Simulation summary

formula & symmetry & theory & magnetic moment [μB per atom] \\
\hline
WVF6 & R-3 & r²SCAN & 0.62 \\